Simulation summary

HSE predicts that Be2Sn2As3P (C2) has a calculated band gap E_g of 1.36 eV.